Simulation summary

amorphous InGaZnO4 of low density (4.75 g/cm³), O atom (bonded to 2 In and 1 Ga; 3.32 Å from the defect) at interstitial H (charge -1; as H on metal; nearest metals Zn at 1.7 Å, In at 1.9 Å, In at 3.4 Å, Zn at 3.5 Å and Ga at 3.5 Å) | HSE06 on r2SCAN geometries (remark: such values missed their lab check; a learned potential made the glass; usually not the lowest form at this charge; includes a lasting rearrangement of the glass) | quadrupole coupling C_Q of ¹⁷O -5.37 MHz